Calculated properties

gaseous Nb(CF3)Cl4, name: tetrachloro(trifluoromethyl)niobium by binary-encounter-Bethe (BEB) theory on Hartree-Fock orbitals with an ωB97M-V threshold (remark: not checked against measurements) → electron-impact total ionization cross section (TICS) at 100 eV 18.5 Å², electron-impact total ionization cross section (TICS) at 200 eV 15.4 Å², electron-impact total ionization cross section (TICS) at 500 eV 9.40 Å², electron-impact total ionization cross section (TICS) at 1000 eV 5.80 Å²
the reaction Hacac* → acac* + H* on Rh(100), Hacac: acetylacetone (enol), acac: acetylacetonate by rev-vdW-DF2 (remark: not checked against measurements) → reaction energy with each species adsorbed separately 0.03 eV
reaction Ni(tmeda)Cl2(g) + 2/3 NH3(g) → Ni(s) + tmeda(g) + 1/3 N2(g) + 2 HCl(g), tmeda: tetramethylethylenediamine by rev-vdW-DF2 (remark: this method missed its lab check, putting depositions too far uphill) → ΔE_elec of reaction 1.21 eV, Gibbs free energy change at 200 °C for gaseous reactants and products each at 1 bar -0.35 eV, Gibbs free energy change at 300 °C for gaseous reactants and products each at 1 bar -0.61 eV, Gibbs free energy change at 400 °C for gaseous reactants and products each at 1 bar -0.88 eV
wurtzite GaN (space group P63mc), In on Ga's site next to interstitial Ga, in its lowest form at each charge by DFT (r2SCAN) (remark: not checked against measurements) → lowest eigenvalue of the elastic dipole tensor in charge state +1, with the Fermi level at the VBM (positive for lattice expansion) 23.2 eV, P2 (principal elastic dipole components ordered P1 ≤ P2 ≤ P3, positive = expansive), q = +1, EF = E_VBM 30.8 eV, highest principal component of the elastic dipole tensor, P_max (charge state +1, Fermi level at the valence band maximum, positive for expansion of the host) 45.9 eV
Σ9 (771)/(-5-57)[1-10] asymmetric tilt grain boundary in rock-salt MgO by hybrid DFT (HSE06) (remark: not checked against measurements) → grain boundary energy 2.600 J m-2
amorphous InZnO_x (In/Zn = 5/1), In atom (bonded to 5 O; 2.81 Å from the defect) at interstitial H (charge -1; as H on metal; nearest metals In at 1.8 Å, Zn at 1.9 Å, In at 2.8 Å, Zn at 2.9 Å and In at 2.9 Å) by HSE06 on r²SCAN geometries (remark: such values missed their lab check, which had only other elements; a learned potential made the glass; usually not the lowest form at this charge) → ¹¹⁵In quadrupolar coupling constant C_Q 110 MHz
aqueous Si(OH)F2-OSiH3 + H3PO4 reaction (Si–O cleavage, SiO2 cluster model), 6 additional explicit water molecules, 1 M etchant, associative mechanism by ωB97M-V/C-PCM//B3LYP-D4 (remark: this method missed its lab check) → activation free energy at 25 °C (largest rise from the reactants or any earlier minimum) 71.6 kJ mol⁻¹, common logarithm of the transition-state theory (TST) rate per bond per second in 1 molar etchant at 25 °C 0.3
the gas-phase silylation InF3 + Si2Cl6 → In(SiCl3)F2 + SiCl3F by transition-state theory with Eckart tunneling on PW6B95-D3(BJ)//ωB97X-D3(BJ) (remark: not checked against measurements) → log₁₀[k∞(100 °C)/(cm³ molec⁻¹ s⁻¹)] -15.9, log₁₀[k∞(200 °C)/(cm³ molec⁻¹ s⁻¹)] -15.6, log₁₀[k∞(300 °C)/(cm³ molec⁻¹ s⁻¹)] -15.4, log₁₀[k∞(400 °C)/(cm³ molec⁻¹ s⁻¹)] -15.3
(2×1) Si0.5Ge0.5(100) with one hydrogen atom chemisorbed on each atom of the surface dimers, etch step (*Ge)(*Si)(*SiH)Ge(OH) + H2O(g) + H2O(g) → (*Ge)(*Si)Ge(OH)2 + *SiH2 + H2O(g) (H2O breaking the Ge-Si dimer bond, with a second H2O as the proton's relay), at the reacting Ge, whose initial neighbours O, Si, Si and Ge sit at 1.81, 2.40, 2.48 and 2.45 Å, with cleavage of the 2.48 Å bond, lateral cell area 1.22 nm² by r²SCAN+rVV10 (remark: not checked against measurements; one random arrangement of the alloy) → ΔE_ads of the co-adsorbed reactant pair (negative if favorable) -1.03 eV, energy of reaction for infinitely separated reactants and products -0.40 eV, ΔE_rxn from isolated reactants to adsorbed products (before desorption) -0.81 eV, desorption energy of the gas-phase product 0.41 eV
amorphous InGaZnO_x (In/Ga/Zn molar ratio 1/1/4), Zn atom (bonded to 4 O; 3.53 Å from the defect) at interstitial H (charge -1; as H on metal; nearest metals Zn at 1.9 Å, In at 1.9 Å, Zn at 2.2 Å, Zn at 2.5 Å and Zn at 3.2 Å) by LAK on r²SCAN geometries (remark: such values missed their lab check; a learned potential made the glass; usually not the lowest form at this charge; includes a lasting rearrangement of the glass) → C_Q(⁶⁷Zn) -25.5 MHz
F at the Σ7(321)[-111] symmetric tilt GB in fcc Ir, solute coverage 1.21 atoms/nm² by DFT (PBEsol) (remark: the same calculation in r2SCAN missed its lab check) → minimum segregation energy over all sites, relative to the most stable bulk Ir site (negative if bound) -1.64 eV
zinc-blende CdTe (space group F-43m), K on Cd's site by r²SCAN+rVV10 with HSE06 band edges + a polaron self-interaction correction (remark: spin-orbit coupling matters here, and is left out; may be too deep; this method missed its lab check) → E(0/−1) - E_VBM 0.49 eV, E_CBM - E(0/−1) 1.08 eV